Computed values

[the Boltzmann equation for a metal (on r2SCAN's electron-phonon coupling, with PBEsol's spin-orbit correction)] RhSb (Pnma): r2SCAN electron mean free path at 300 K, including any spin-orbit correction = 7.4 nm, intrinsic (phonon-limited) resistivity ρe-ph at T = 300 K (r²SCAN plus SOC correction, if any) = 34.80 μΩ-cm, electrical resistivity of a square nanowire 8 nm wide at 300 K (r2SCAN, with any SOC correction) = 51.5 μΩ-cm, Drude relaxation time at 300 K (r2SCAN, with any spin-orbit correction) = 11.9 fs, ratio of worst-direction to best-direction resistivity in r2SCAN, after any SOC correction = 1.52, phonon-limited resistivity at 300 K along the most conductive direction (r2SCAN, with any spin-orbit correction) = 28.89 μΩ-cm
[the Boltzmann equation for a metal (on r2SCAN's electron-phonon coupling, with PBEsol's spin-orbit correction)] Pt₂Sc₂Li (No. 71): r2SCAN electron mean free path at 300 K, including any spin-orbit correction = 7.5 nm, ρph(300 K) = 31.28 μΩ-cm, electrical resistivity of a square nanowire 8 nm wide at 300 K (r2SCAN, with any SOC correction) = 24.3 μΩ-cm, Drude relaxation time at 300 K (r2SCAN, with any spin-orbit correction) = 16.4 fs, ratio of worst-direction to best-direction resistivity in r2SCAN, after any SOC correction = 3.14, phonon-limited resistivity at 300 K along the most conductive direction (r2SCAN, with any spin-orbit correction) = 17.07 μΩ-cm